Simulation summary

monoclinic PdPtGeSi (space group No. 6) (1/1 superlattice) was studied in r2SCAN+D3(BJ) (remark: doubtful: it includes the strain energy of another functional's geometry), where its E_f equals -0.55 eV/atom. trigonal TaNbCN (space group No. 150) (1/1 superlattice) was studied in PET-MAD-S 1.6 (machine-learned potential), where its arithmetic mean of the Voigt and Reuss shear moduli equals 156.7 GPa, its Young's modulus E in the Hill approximation equals 395.8 GPa, its C11 equals 459.6 GPa, its C12 equals 217.1 GPa, its C13 equals 136.7 GPa and its C33 equals 605.5 GPa. Within DFT-LDA, a two-dimensional (2D) nanosheet of BN (bilayer, 180° twist, N above a hollow site) is found to have a theoretical Eg^dir of 3.957 eV. Na2Ag2TeSe (space group P4/nmm) (2 + 2 superlattice) was studied in SevenNet-0 (machine-learned potential), where its arithmetic mean of the Voigt and Reuss shear moduli equals 9.96 GPa, its Young's modulus E in the Hill approximation equals 26.79 GPa, its C11 equals 46.25 GPa, its C12 equals 15.13 GPa, its C13 equals 22.44 GPa and its C33 equals 46.40 GPa. Within r2SCAN+rVV10, trigonal LiAgGa₂O₄ (space group No. 156) (1/1 superlattice) is found to have a theoretical band-gap energy of 0.00 eV. Within DFT (PBEsol), monoclinic GaAlSbAs (space group No. 8) (2/2 superlattice) is found to have a mass density of 4.725 g/cm³, a nearest-neighbor distance averaged over all atoms of 2.509 Å, a unit-cell parameter a of 13.83 Å, a lattice constant b of 4.181 Å, a c of 7.242 Å and a conventional unit cell angle β of 100.1 °. Ga4PAsBiSb (space group Cm) (1 + 1 superlattice) was studied in r2SCAN meta-GGA, where its near-Fermi-level density of states (DOS, window half-width ≈ 0.4 eV) equals 0.058 states/eV per atom. monoclinic Sn₂SiGe (space group No. 13) (2/2 superlattice) was studied in PW91, where its near-Fermi-level density of states (DOS, window half-width ≈ 0.4 eV) equals 0.189 states/eV per atom. Within DFT (PBE), hexagonal Pt (space group No. 194) is found to have a near-Fermi-level density of states (DOS, window half-width ≈ 0.4 eV) of 1.587 states/eV per atom. Within DFT-LDA, hexagonal MoSeTe (space group No. 187) (remark: doubtful) is found to have a me* of 0.47 m₀. Within revPBE, alpha-Fe is found to have a near-Fermi-level density of states (DOS, window half-width ≈ 0.4 eV) of 0.902 states/eV per atom, a spin polarization around the Fermi energy of 37.48 % and a largest single-site spin moment (m_max) of 2.170 μB. In experiments on Fe (Im-3m), the ordered moment is 2.2 μB (for Fe, polarized neutron diffraction). Within DFT (PBE), rhombohedral BaSrCa₂N₂Cl₂ (space group No. 160) (1/1 superlattice) (remark: doubtful) is found to have an average distance from Ba to its 3 nearest neighbors of 2.683 Å. tetragonal Bi₄O₄TeS (space group No. 129) (2/2 superlattice) was studied in DFT (PBE), where its mass density equals 8.995 g/cm³, its nearest-neighbor distance averaged over all atoms equals 2.547 Å, its unit-cell parameter a equals 3.943 Å, its c equals 25.16 Å, its average distance from Te to its 22 nearest neighbors equals 3.777 Å and its average distance from S to its 22 nearest neighbors equals 3.605 Å. Within AM05, trigonal Pd₃CoSe₂Te₂ (space group No. 156) is found to have an E_f of -0.26 eV/atom. Within DFT (PBEsol), tetragonal Sn₂SiGeC₄ (space group No. 115) (2/2 superlattice) is found to have a mass density of 6.009 g/cm³, a nearest-neighbor distance averaged over all atoms of 2.013 Å, a unit-cell parameter a of 3.344 Å, a c of 19.08 Å, an average distance from Si to its 4 nearest neighbors of 1.939 Å and an average distance from Ge to its 4 nearest neighbors of 1.999 Å. tetragonal HfFeNi (space group No. 115) (2/2 superlattice) was studied in DFT (PBE), where its total magnetic moment per atom equals 0.50 μB per atom. tetragonal SiGeC₆ (space group No. 115) (1/1 superlattice) was studied in DFT (PBE), where its me* equals 0.50 m₀. A two-dimensional (2D) nanosheet of InTe (bilayer, parallel stacking, Te above a hollow site) was studied in PBE+D3(BJ), where its electron affinity χ equals 4.02 eV. monoclinic HfTiBC (space group No. 7) (2/2 superlattice) was studied in DFT (PBE), where its near-Fermi-level density of states (DOS, window half-width ≈ 0.4 eV) equals 0.309 states/eV per atom. orthorhombic LaYRh₂As₂ (space group No. 25) (2/2 superlattice) was studied in LAK (remark: doubtful: it includes the strain energy of another functional's geometry), where its E_f equals -1.18 eV/atom. Pt3Pb2TeS (space group R3m) was studied in DFT (PBE), where its unit-cell parameter a equals 6.310 Å, its c equals 14.51 Å, its mass density equals 11.54 g/cm³, its nearest-neighbor distance averaged over all atoms equals 2.563 Å and its average distance from Pb to its 6 nearest neighbors equals 3.090 Å. Within DFT (PBE), monoclinic TiPt₂NiSi₄ (space group No. 6) is found to have a unit-cell parameter a of 5.511 Å, a lattice constant b of 3.507 Å, a c of 6.123 Å, a mass density of 8.546 g/cm³, a nearest-neighbor distance averaged over all atoms of 2.428 Å and a conventional unit cell angle β of 90.82 °. A two-dimensional (2D) nanosheet of WS₂ (2L, θ = 180°, S atop W) was studied in PET-OMAD-S+D3(BJ) (machine-learned potential), where its adhesion energy between the two layers equals 0.879 J/m2. Within DFT (PBEsol), half-Heusler ZrNiGe (space group No. 216) is found to have an E_f of -0.85 eV/atom. Within DFT (PBEsol), rhombohedral PbSiGe₂ (space group No. 160) is found to have an atomic volume of 26.0 Å3/atom. Mn2SbAs (space group P-3m1) (2 + 2 superlattice) was studied in DFT (PBEsol), where its mass density equals 7.633 g/cm³, its nearest-neighbor distance averaged over all atoms equals 2.539 Å, its unit-cell parameter a equals 3.735 Å, its c equals 11.04 Å, its average distance from Sb to its 6 nearest neighbors equals 2.617 Å and its average distance from As to its 6 nearest neighbors equals 2.507 Å. Within revPBE, Ruddlesden–Popper Li₂SrTa₂O₇ (space group No. 139) is found to have a me* of 0.42 m₀. Within PBE+D3(BJ), trigonal Cd₄TeSSe₂ (space group No. 156) (1/1 superlattice) is found to have an atomic volume of 29.6 Å3/atom. antiperovskite Y₃AlC was studied in r2SCAN meta-GGA, where its atomic volume equals 23.4 Å3/atom. Within DFT (PBEsol), rhombohedral Na₂TaNbO₆ (space group No. 146) (remark: doubtful) is found to have a directional harmonic mean hole mass ⟨1/mh*⟩⁻¹ of 3.384 m₀. Within MACE-MPA-0 (machine-learned potential), cubic AlP is found to have an atomic volume of 20.7 Å3/atom. rhombohedral CoPd (space group No. 166) (1/1 superlattice) was studied in r2SCAN meta-GGA, where its atomic volume equals 13.1 Å3/atom.